First-principles data

compound, symmetry, system, functional, result
FeB-type TiSi, Pnma, -, PW91, density of electronic states g(E) within roughly 0.2 eV on either side of the Fermi level 0.316 states/eV per atom
SrSnTi2O6, P4mm, -, PBE+U, mean atomic volume 12.6 Å3/atom
Mo3ReS8, P-6m2, -, PBE+D3(BJ), formation enthalpy -0.86 eV/atom
sodium thioarsenate (Na3AsS4), P-42_1c, P = 3 GPa, PET-OMat-S+D3(BJ) (machine-learned potential), mean atomic volume 19.1 Å3/atom